Computed values

Compound	Functional	Remark	Result
3C-Ag(110)/orthorhombic FeAl6(001)	r²SCAN+rVV10	-	work of separation 2.40 J m-2; shortest distance across the interface 2.49 Å; work function difference (Ag minus FeAl6) 0.14 eV
cementite-type Cr3C(001)/tetragonal BaO2(110)	r²SCAN+rVV10	this method failed a lab check: work of separation	work of separation 5.47 J m-2
Pd(001) on TiO2(001) (brookite structure)	r²SCAN+rVV10	this method failed a lab check: a work of adhesion's change between two substrates	work of separation 1.27 J m-2; interfacial work of adhesion (bounded above by 2γ of the metal) 1.27 J m-2; contact angle 113 degrees
P6/mmm LaCu2(10-11) on P63/mmc Ti2AlC(0001)	r²SCAN+rVV10	-	work of separation 3.08 J m-2; shortest distance across the interface 2.54 Å; work function difference (LaCu2 minus Ti2AlC) -1.56 eV
tetragonal Ba4Sb2O(101)/trigonal CaMg2Bi2(0001)	r²SCAN+rVV10	-	work of separation 0.91 J m-2; shortest distance across the interface 1.90 Å; dipole-induced potential shift at the interface -1.68 eV
P-62m Pd2Si(0001) on Fm-3m CoSi2(111)	r²SCAN+rVV10	-	work of separation 2.90 J m-2; shortest distance across the interface 2.24 Å; work function difference (Pd2Si minus CoSi2) -0.56 eV
I-42m V3S(110) on Fm-3m TaN(100)	r²SCAN+rVV10	-	work of separation 3.77 J m-2; shortest distance across the interface 2.01 Å; work function difference (V3S minus TaN) 0.52 eV
corundum-type Cr2O3(0001)/t-HfO2(001)	r²SCAN+rVV10	-	work of separation 0.94 J m-2; shortest distance across the interface 1.97 Å; dipole-induced potential shift at the interface -0.46 eV
hexagonal GaN(11-20)/orthorhombic La3TaO7(100)	r²SCAN+rVV10	-	work of separation 1.29 J m-2; shortest distance across the interface 1.91 Å; dipole-induced potential shift at the interface 3.18 eV
P63/mmc Ti2AlN(10-10) on P21/m ZrSe3(001)	r²SCAN+rVV10	this method failed a lab check: work of separation	work of separation 1.21 J m-2
oP10-CrB4(101)/rhombohedral KLaO2(10-14)	r²SCAN+rVV10	this method failed a lab check: work of separation	work of separation 1.12 J m-2
tetragonal CoPt(001)/L12 NbRh3(100)	r²SCAN+rVV10	-	work of separation 5.75 J m-2; shortest distance across the interface 2.76 Å; work function difference (CoPt minus NbRh3) 0.33 eV
Fm-3m InTe(111) on Pnma Sn2S3(001)	r²SCAN+rVV10	this method failed a lab check: work of separation	work of separation 0.35 J m-2
cubic AlP(110)/monoclinic Lu2WO6(001)	r²SCAN+rVV10	-	work of separation 2.05 J m-2; shortest distance across the interface 1.77 Å; dipole-induced potential shift at the interface 1.24 eV
cubic AlAs(110)/tetragonal BaTiO3(110)	r²SCAN+rVV10	-	work of separation 1.66 J m-2; shortest distance across the interface 1.81 Å; dipole-induced potential shift at the interface 2.09 eV
cubic RuSi(110)/cubic CdTe(110)	r²SCAN+rVV10	-	work of separation 1.52 J m-2; shortest distance across the interface 2.75 Å; dipole-induced potential shift at the interface 1.20 eV
cubic LaP(100)/orthorhombic YF3(010)	r²SCAN+rVV10	-	work of separation 0.57 J m-2; shortest distance across the interface 2.54 Å; dipole-induced potential shift at the interface 0.22 eV
F-43m AgI(110) on I-42d AgInTe2(110)	r²SCAN+rVV10	-	work of separation 0.53 J m-2; minimum film–substrate interatomic distance 2.70 Å; dipole-induced energy shift at the interface 0.38 eV
InSe(0001) [P63/mmc]/bixbyite Tm2O3(110)	r²SCAN+rVV10	-	work of separation 0.42 J m-2; shortest distance across the interface 2.98 Å; dipole-induced potential shift at the interface 0.21 eV
CuAu-type NbIr(101)/trigonal HfSe2(0001)	r²SCAN+rVV10	this method failed a lab check: work of separation	work of separation 1.22 J m-2
F-43m GaAs(110) on F-43m ZnS(110)	r²SCAN+rVV10	-	work of separation 1.43 J m-2; shortest distance across the interface 2.36 Å; dipole-induced potential shift at the interface -0.04 eV
tetragonal GeO2(100)/rhombohedral ZnPtF6(11-20)	r²SCAN+rVV10	-	work of separation 0.65 J m-2; shortest distance across the interface 1.94 Å; dipole-induced potential shift at the interface -0.07 eV
hexagonal close-packed Os(0001)/cubic LuPd(111)	r²SCAN+rVV10	-	work of separation 3.55 J m-2; shortest distance across the interface 2.73 Å; work function difference (Os minus LuPd) 1.49 eV
trigonal SrSb2O6(10-12)/monoclinic AlGa3N4(010) [wurtzite (11-20)]	r²SCAN+rVV10	-	work of separation 1.82 J m-2; shortest distance across the interface 1.84 Å; dipole-induced potential shift at the interface -0.62 eV